Within r²SCAN, VCrIr3Mn3 in #187 (+2% uniaxial strain along [11-20], other dimensions held) (remark: doubtful) is found to have a net magnetic moment of 0.82 μB per atom.

Within HSE, ordered In0.875Al0.125 in #225 (remark: doubtful: it includes the strain energy of another functional's geometry) is found to have a formation energy of 0.07 eV per atom.

Al8AsN7 in #216 was studied in r²SCAN, where its formation energy equals -1.22 eV per atom.

AgSn in #10 was studied in PBEsol+D3(BJ), where its density of states within about 0.4 eV of the Fermi level equals 0.338 states/eV per atom.

InAsS in #11 (+0.8% uniaxial strain along [100]) was studied in GGA-PBEsol (remark: without LO-TO splitting), where its highest zone-center phonon frequency equals 281 cm⁻¹.

Ni3Sn in #139 was studied in GGA-PBEsol (remark: without LO-TO splitting), where its highest zone-center phonon frequency equals 262 cm⁻¹.

Within GGA-PBEsol, CdSc2Ag in #123 is found to have a bulk modulus of 83 GPa.

Within GGA-PBEsol, Hf5Cd in #123 (+2% uniaxial strain along [100]) is found to have a volume of 21.4 Å³ per atom.